Simulation summary

crystal; case; method; remark; result
rutile TiO2 with 2 Ti replaced by Al and 1 oxygen vacancy in a supercell of 16 formula units; most stable candidate in the search, -2% biaxially strained (101) layer with P1 symmetry; r2SCAN+rVV10; "not checked against measurements; the rutile cell can't hold a distortion that may lower it; for one orientation of the dopants"; "strain energy relative to the stress-free cell 28.0 meV per formula unit; mean in-plane stress (positive if tensile) -7.6 GPa"
a shorted capacitor of polar (Pca21) Hf0.5Zr0.5O2 (111) between Ir(111) electrodes; 6 cation planes thick, ordered alloy, fcc Ir strained to fit the film, abrupt single-domain model, polarization counted from cubic fluorite; PBEsol on r2SCAN+rVV10 geometries; the same calculation in HSE06 missed its lab check; "electron barrier (interface that the polarization points away from) 1.84 eV; electron barrier (interface that the polarization points toward) 1.97 eV; hole barrier (interface that the polarization points away from) 2.16 eV; hole barrier (interface that the polarization points toward) 2.04 eV"
HfO2:Gd,Ti (Pbcn, cation fractions 6.25% Gd and 3.12% Ti, compensating V_O on 1.56% of O sites); fully relaxed, single Hf29Gd2TiO63 SQS; r2SCAN+rVV10; not checked against measurements; "shortest edge of the pseudocubic cell 4.966 Å; middle edge of the pseudocubic cell 5.193 Å; longest edge of the pseudocubic cell 5.645 Å"
Hf0.5Zr0.5O2 (polar orthorhombic, Pca2_1) co-doped with La on 6.25% and Al on 6.25% of cation sites, with charge-compensating vacancies on 3.12% of the O sublattice; fully relaxed, single Hf14Zr14La2Al2O62 SQS; HSE; "not checked against measurements; the polar phase is strongly distorted"; mean optical permittivity 4.40